{"compound": "dissociation of adsorbed CH3CH2I into adsorbed CH3CHI and H on F-precovered Rh(111) (9.9 F atoms per nm²)", "system": "surface cell area 1.01 nm²", "method": "harmonic transition-state theory on RPBE//rev-vdW-DF2", "log10 of the forward rate coefficient in s⁻¹ at 200 °C": 0.5, "log10 of the forward rate coefficient in s⁻¹ at 300 °C": 2.6, "log10 of the forward rate coefficient in s⁻¹ at 400 °C": 4.0}
{"compound": "bond scission of adsorbed CHCCCHO that gives CHCCCH* and O* on iridium (100)", "method": "harmonic transition-state theory on rev-vdW-DF2", "remark": "this method missed its lab check on barriers", "log10 of the forward rate coefficient in s⁻¹ at 200 °C": 2.2, "log10 of the forward rate coefficient in s⁻¹ at 300 °C": 4.1, "log10 of the forward rate coefficient in s⁻¹ at 400 °C": 5.4, "log10 of the reverse rate constant in s⁻¹ at 300 °C, per site at unit coverages": -0.1}
{"compound": "dissociation of adsorbed CHC into adsorbed C2 and H on O-precovered Ru(10-15) (8.9 O atoms per nm²)", "system": "surface cell area 1.35 nm²", "method": "harmonic transition-state theory on rev-vdW-DF2", "remark": "this method missed its lab check on clean surfaces' barriers; the layer rearranges into a higher form than its reference, and a lower one may exist; the search may have missed a lower arrangement of the layer", "log10 of the forward rate coefficient in s⁻¹ at 200 °C": 4.9, "log10 of the forward rate coefficient in s⁻¹ at 300 °C": 6.4, "log10 of the forward rate coefficient in s⁻¹ at 400 °C": 7.4, "log10 of the reverse rate constant in s⁻¹ at 300 °C, per site at unit coverages": 11.7}